Calculated properties

At the r²SCAN level, Y₄MgGa₁₂ (Im-3m) shows a 4d-projected electron count per Y site in the occupied bands of 2.2, a barycentre of the filled part of the Y 4d band referenced to the Fermi energy of -2.59 eV, a 4s-projected electron count per Ga site in the occupied bands of 1.1, a barycentre of the filled part of the Ga 4s band referenced to the Fermi energy of -6.26 eV, a 4p-projected electron count per Ga site in the occupied bands of 2.1 and a barycentre of the filled part of the Ga 4p band referenced to the Fermi energy of -3.38 eV.
At the r2SCAN+rVV10 level, monoclinic As₂Te₃ shows a 4s-projected electron count per As site in the occupied bands of 1.9, a mean energy of the filled arsenic 4s states measured from the valence band edge of -10.64 eV, a 4p-projected electron count per As site in the occupied bands of 3.0, a mean energy of the filled arsenic 4p states measured from the valence band edge of -3.94 eV, a 5s-projected electron count per Te site in the occupied bands of 1.9 and a mean energy of the filled tellurium 5s states measured from the valence band edge of -11.00 eV.
At the r²SCAN level, Cu₂NiSnS₄ (C2) shows a 5p-projected electron count per Sn site in the occupied bands of 2.0, a 3p-projected electron count per S site in the occupied bands of 4.8 and a barycentre of the filled part of the S 3p band referenced to the Fermi energy of -4.36 eV.
At the r2SCAN+U level, orthorhombic bixbyite Mn₂O₃ shows a 3d-projected electron count per Mn site in the occupied bands of 4.9, a mean energy of the filled manganese 3d states measured from the valence band edge of -4.35 eV, a 2p-projected electron count per O site in the occupied bands of 5.1 and a mean energy of the filled oxygen 2p states measured from the valence band edge of -4.39 eV.
At the r2SCAN+rVV10 level, Cs3La3ZrSe8 (R-3m) shows a 5p-projected electron count per Cs site in the occupied bands of 6.0, a mean energy of the filled cesium 5p states measured from the valence band edge of -7.90 eV, a 5d-projected electron count per La site in the occupied bands of 1.7, a 4f-projected electron count per La site in the occupied bands of 0.2, a mean energy of the filled lanthanum 4f states measured from the valence band edge of -0.70 eV and a 4d-projected electron count per Zr site in the occupied bands of 2.5.
According to r²SCAN, BaPt₂As₂ (P2₁/m) has a 5p-projected electron count per Ba site in the occupied bands of 6.0, a barycentre of the filled part of the Ba 5p band referenced to the Fermi energy of -13.17 eV, a 5d-projected electron count per Pt site in the occupied bands of 9.0, a barycentre of the filled part of the Pt 5d band referenced to the Fermi energy of -3.48 eV, a 4s-projected electron count per As site in the occupied bands of 1.8 and a barycentre of the filled part of the As 4s band referenced to the Fermi energy of -11.40 eV.
At the r²SCAN level, La2Pd3Al9 (Cmcm) shows a 3p-projected electron count per Al site in the occupied bands of 2.0 and a barycentre of the filled part of the Al 3p band referenced to the Fermi energy of -3.87 eV.
At the r2SCAN+rVV10 level, CuMo₆Se₆ (C2/m) shows a 3d-projected electron count per Cu site in the occupied bands of 9.7, a barycentre of the filled part of the Cu 3d band referenced to the Fermi energy of -1.95 eV, a 4d-projected electron count per Mo site in the occupied bands of 5.1, a barycentre of the filled part of the Mo 4d band referenced to the Fermi energy of -2.33 eV, a 4p-projected electron count per Se site in the occupied bands of 4.4 and a barycentre of the filled part of the Se 4p band referenced to the Fermi energy of -3.14 eV.
According to r²SCAN, RaSbO₂Cl (Cmcm) has a 3p-projected electron count per Cl site in the occupied bands of 5.8 and a mean energy of the filled chlorine 3p states measured from the valence band edge of -2.64 eV.
At the r²SCAN level, K₄SrU₃O₁₂ (Im-3m) shows a 2p-projected electron count per O site in the occupied bands of 4.7 and a mean energy of the filled oxygen 2p states measured from the valence band edge of -1.94 eV.
According to r²SCAN, Rb2Cd(SeO3)2 (R-3m) has a 2p-projected electron count per O site in the occupied bands of 5.0 and a mean energy of the filled oxygen 2p states measured from the valence band edge of -2.16 eV.
At the r²SCAN level, V₃CoNi₂ (P4/mmm) shows a 3d-projected electron count per V site in the occupied bands of 4.0, a barycentre of the filled part of the V 3d band referenced to the Fermi energy of -1.95 eV, a 3d-projected electron count per Co site in the occupied bands of 7.8, a barycentre of the filled part of the Co 3d band referenced to the Fermi energy of -2.26 eV, a 3d-projected electron count per Ni site in the occupied bands of 8.8 and a barycentre of the filled part of the Ni 3d band referenced to the Fermi energy of -2.47 eV.
At the r²SCAN level, MoNi₁₂Sn₃ (P4/mmm) shows a 5p-projected electron count per Sn site in the occupied bands of 3.0 and a barycentre of the filled part of the Sn 5p band referenced to the Fermi energy of -4.76 eV.
According to r²SCAN, Cs₂KPa₂O₇ (I4/mmm) has a 5p-projected electron count per Cs site in the occupied bands of 5.9, a barycentre of the filled part of the Cs 5p band referenced to the Fermi energy of -6.95 eV, a 3p-projected electron count per K site in the occupied bands of 6.0, a barycentre of the filled part of the K 3p band referenced to the Fermi energy of -11.99 eV, a 6d-projected electron count per Pa site in the occupied bands of 1.7 and a barycentre of the filled part of the Pa 6d band referenced to the Fermi energy of -2.65 eV.
According to r²SCAN, Hf₃CuAl₃Si₂ (P-62m) has a 5d-projected electron count per Hf site in the occupied bands of 3.3, a barycentre of the filled part of the Hf 5d band referenced to the Fermi energy of -2.78 eV, a 3d-projected electron count per Cu site in the occupied bands of 9.6, a barycentre of the filled part of the Cu 3d band referenced to the Fermi energy of -4.55 eV, a 3p-projected electron count per Al site in the occupied bands of 2.3 and a barycentre of the filled part of the Al 3p band referenced to the Fermi energy of -4.29 eV.
At the r²SCAN level, DyMoO₄Cl (C2/m) shows a 3p-projected electron count per Cl site in the occupied bands of 5.5 and a mean energy of the filled chlorine 3p states measured from the valence band edge of -1.05 eV.
According to r2SCAN+rVV10, NaInHfCl₆ (P-31c) has a 5s-projected electron count per In site in the occupied bands of 1.9, a mean energy of the filled indium 5s states measured from the valence band edge of -1.91 eV, a 5p-projected electron count per In site in the occupied bands of 0.7, a 5d-projected electron count per Hf site in the occupied bands of 2.4, a 3p-projected electron count per Cl site in the occupied bands of 5.4 and a mean energy of the filled chlorine 3p states measured from the valence band edge of -3.01 eV.
At the r2SCAN+rVV10 level, K2ZrSe2S (C2/c) shows a 3p-projected electron count per K site in the occupied bands of 6.0, a mean energy of the filled potassium 3p states measured from the valence band edge of -13.32 eV, a 4d-projected electron count per Zr site in the occupied bands of 2.7, a 4p-projected electron count per Se site in the occupied bands of 4.9, a mean energy of the filled selenium 4p states measured from the valence band edge of -1.73 eV and a 3p-projected electron count per S site in the occupied bands of 4.9.
According to r2SCAN+rVV10, Li₂PbSnCl₈ (P-1) has a 6s-projected electron count per Pb site in the occupied bands of 2.0, a mean energy of the filled lead 6s states measured from the valence band edge of -5.87 eV, a 6p-projected electron count per Pb site in the occupied bands of 1.2, a 5s-projected electron count per Sn site in the occupied bands of 1.1, a mean energy of the filled tin 5s states measured from the valence band edge of -8.31 eV and a 5p-projected electron count per Sn site in the occupied bands of 1.8.
At the r2SCAN+rVV10 level, HgGaPaBr6 (P-31c) shows a 5f-projected electron count per Pa site in the occupied bands of 1.6, a mean energy of the filled protactinium 5f states measured from the valence band edge of -2.32 eV, a 4p-projected electron count per Br site in the occupied bands of 5.2 and a mean energy of the filled bromine 4p states measured from the valence band edge of -2.98 eV.
At the r²SCAN level, HfMnAs (Pnma) shows a 4p-projected electron count per As site in the occupied bands of 3.8 and a barycentre of the filled part of the As 4p band referenced to the Fermi energy of -5.00 eV.
At the r²SCAN level, Sc₂Pd₃In (P-3m1) shows a 3d-projected electron count per Sc site in the occupied bands of 1.7, a barycentre of the filled part of the Sc 3d band referenced to the Fermi energy of -2.51 eV, a 4d-projected electron count per Pd site in the occupied bands of 9.3, a barycentre of the filled part of the Pd 4d band referenced to the Fermi energy of -3.50 eV, a 5s-projected electron count per In site in the occupied bands of 1.2 and a barycentre of the filled part of the In 5s band referenced to the Fermi energy of -6.24 eV.
According to r2SCAN+rVV10, BiCu₂Se₃ (Cc) has a 6s-projected electron count per Bi site in the occupied bands of 1.9, a barycentre of the filled part of the Bi 6s band referenced to the Fermi energy of -10.86 eV, a 6p-projected electron count per Bi site in the occupied bands of 2.4, a 3d-projected electron count per Cu site in the occupied bands of 9.7, a barycentre of the filled part of the Cu 3d band referenced to the Fermi energy of -2.38 eV and a 4p-projected electron count per Se site in the occupied bands of 4.7.
At the r²SCAN level, CaBiO(CO3)F (Pcca) shows a 6s-projected electron count per Bi site in the occupied bands of 1.8, a mean energy of the filled bismuth 6s states measured from the valence band edge of -8.63 eV, a 6p-projected electron count per Bi site in the occupied bands of 1.3, a mean energy of the filled bismuth 6p states measured from the valence band edge of -3.75 eV, a 2p-projected electron count per C site in the occupied bands of 1.4 and a mean energy of the filled carbon 2p states measured from the valence band edge of -5.94 eV.
At the r²SCAN level, Nb₂InB (R-3m) shows a 2p-projected electron count per B site in the occupied bands of 2.4 and a barycentre of the filled part of the B 2p band referenced to the Fermi energy of -3.00 eV.
At the r2SCAN+U level, NaYMnWO₆ (P2₁) shows a 4d-projected electron count per Y site in the occupied bands of 1.1, a mean energy of the filled yttrium 4d states measured from the valence band edge of -3.98 eV, a 3d-projected electron count per Mn site in the occupied bands of 5.1, a mean energy of the filled manganese 3d states measured from the valence band edge of -2.31 eV, a 5d-projected electron count per W site in the occupied bands of 3.0 and a mean energy of the filled tungsten 5d states measured from the valence band edge of -5.50 eV.
According to r²SCAN, Zr₆FeZn₂ (P-62m) has a 4d-projected electron count per Zr site in the occupied bands of 3.2, a barycentre of the filled part of the Zr 4d band referenced to the Fermi energy of -1.46 eV, a 3d-projected electron count per Fe site in the occupied bands of 6.9, a barycentre of the filled part of the Fe 3d band referenced to the Fermi energy of -1.98 eV, a 3d-projected electron count per Zn site in the occupied bands of 9.9 and a barycentre of the filled part of the Zn 3d band referenced to the Fermi energy of -6.98 eV.
According to r2SCAN+rVV10, RbBiSiS₄ (P2₁/c) has a 3p-projected electron count per S site in the occupied bands of 4.7 and a mean energy of the filled sulfur 3p states measured from the valence band edge of -1.92 eV.
According to r2SCAN+rVV10, Cu(SO₄)₂ (C2/m) has a 3d-projected electron count per Cu site in the occupied bands of 9.0, a mean energy of the filled copper 3d states measured from the valence band edge of -3.50 eV, a 3p-projected electron count per S site in the occupied bands of 1.2, a mean energy of the filled sulfur 3p states measured from the valence band edge of -6.20 eV, a 2p-projected electron count per O site in the occupied bands of 4.7 and a mean energy of the filled oxygen 2p states measured from the valence band edge of -3.21 eV.
At the r²SCAN level, VAgZn2 (P4/mmm) shows a 3d-projected electron count per V site in the occupied bands of 4.2, a barycentre of the filled part of the V 3d band referenced to the Fermi energy of -1.55 eV, a 4d-projected electron count per Ag site in the occupied bands of 9.9, a barycentre of the filled part of the Ag 4d band referenced to the Fermi energy of -5.34 eV, a 3d-projected electron count per Zn site in the occupied bands of 10 and a barycentre of the filled part of the Zn 3d band referenced to the Fermi energy of -7.59 eV.
At the r2SCAN+rVV10 level, C₁₀H₁₂N₂O₄S (P-1) shows a 2p-projected electron count per C site in the occupied bands of 2.5, a mean energy of the filled carbon 2p states measured from the valence band edge of -5.80 eV, a 1s-projected electron count per H site in the occupied bands of 0.6, a mean energy of the filled hydrogen 1s states measured from the valence band edge of -6.05 eV, a 2p-projected electron count per O site in the occupied bands of 4.4 and a mean energy of the filled oxygen 2p states measured from the valence band edge of -4.56 eV.
According to r2SCAN+rVV10, Rb₂OsCl₅F (I4mm) has a 4p-projected electron count per Rb site in the occupied bands of 6.0, a mean energy of the filled rubidium 4p states measured from the valence band edge of -10.23 eV, a 5d-projected electron count per Os site in the occupied bands of 5.9, a mean energy of the filled osmium 5d states measured from the valence band edge of -3.64 eV, a 3p-projected electron count per Cl site in the occupied bands of 5.5 and a mean energy of the filled chlorine 3p states measured from the valence band edge of -3.40 eV.